Calculated properties

compound & symmetry & system & method & remark & result \\
\hline
CoPdNi2 & I-4m2 & (100) surface, 5.4 Å film & PBEsol & doubtful & density of states within about 0.2 eV of the Fermi level 1.439 states/eV per atom; spin polarisation near the Fermi level -81.86 % \\
Mn$_3$Ga$_2$Al$_2$ & - & slab model of the (100) surface, about 8 Å thick (on the ordered crystal's own axes), with In for the outermost Al & HISS & - & density of states within about 0.2 eV of the Fermi level 0.387 states/eV per atom; spin polarisation near the Fermi level -24.23 %; largest spin moment on one atom 4.007 μB \\
ordered Ta$_{0.5}$Nb$_{0.5}$N & P$\bar{6}$2m, no. 189 & (10$\bar{1}$0) slab, 10.3 Å film & HSE12 & - & density of states within about 0.2 eV of the Fermi level 0.197 states/eV per atom \\
LaRu2GeP & I4mm & (100) surface, 6.2 Å film & PBEsol & - & density of states within about 0.2 eV of the Fermi level 0.839 states/eV per atom \\
TiV2Ru & F-43m & (110) surface, 8.5 Å film & PBEsol & - & density of states within about 0.2 eV of the Fermi level 1.254 states/eV per atom \\
CoPdAs$_6$ & C2/m, no. 12 & (1 0 0) slab, 8.4 Å film & SG4 & - & density of states within about 0.2 eV of the Fermi level 0.267 states/eV per atom \\
IrSnSe$_4$ & C2/m, no. 12 & isolated sheet, 2 layers & LDA & - & density of states within about 0.2 eV of the Fermi level 0.630 states/eV per atom \\
Hf2ZrTiN4 & P3m1 & (11-20) surface, 7.7 Å film & PBEsol & - & density of states within about 0.2 eV of the Fermi level 0.573 states/eV per atom \\
Ni$_4$Au$_2$Sn$_7$ & C2/m, no. 12 & (0 0 1) slab, 8.2 Å film & optPBE-vdW & - & density of states within about 0.2 eV of the Fermi level 0.628 states/eV per atom \\
CoAg2Al2 & R3m & (11-20) surface, 4.2 Å film & r2SCAN & - & density of states within about 0.2 eV of the Fermi level 0.474 states/eV per atom; spin polarisation near the Fermi level 7.80 %; largest spin moment on one atom 2.023 μB \\
Zr$_3$IrNi$_2$Zn$_3$ & P$\bar{6}$2m, no. 189 & (10$\bar{1}$0) slab, 18.3 Å film & vdW-DF2 & - & density of states within about 0.2 eV of the Fermi level 0.830 states/eV per atom \\
IrZnIn$_2$ & P6$_3$/mmc, no. 194 & - & optB88-vdW & - & density of states within about 0.2 eV of the Fermi level 0.229 states/eV per atom \\